{"compound": "(001)-oriented ZnGeO3 surface", "space_group": "Pnma", "system": "slab thickness = 10.0 Å", "method": "PET-OMAD-S (machine-learned potential)", "surface energy [J/m²]": 1.29}
{"compound": "(11-20)-oriented intermetallic CaPdCuGa surface", "space_group": "R3m", "system": "slab thickness = 8.6 Å", "method": "r2SCAN", "surface energy [J/m²]": 1.14}
{"compound": "zirconium molybdenum silicide Zr2MoSi6", "space_group": "C222", "system": "(001) surface plane, slab thickness = 6.7 Å", "method": "r2SCAN", "surface energy [J/m²]": 1.72}
{"compound": "(101)-oriented intermetallic Ti3FeIr2 surface", "space_group": "P4/mmm", "system": "slab thickness = 8.4 Å", "method": "BLYP", "remark": "doubtful: it includes the strain energy of another functional's geometry", "surface energy [J/m²]": 2.11}